With r2SCAN+D4, we obtain for In4P3Sb (space group Amm2, no. 38) (+1.5% (100) biaxial strain, out-of-plane dimension fixed) an energy relative to the unstrained cell of 5.304 meV/atom and a mean in-plane stress, positive in tension of 2.007 GPa.